DFT results

- 4H-silicon carbide (space group P6_3mc), Cl_{C}-Sc_{Si}, 4H, charge state +1, S = 1/2, C(k) and Si(k) sites, approx. Cs symmetry: r²SCAN on HSE06 geometries spin population summed over all C atoms 0.24 electrons, spin population summed over all Cl atoms 0.02 electrons, spin population summed over all Sc atoms 0.00 electrons, spin population summed over all Si atoms 0.73 electrons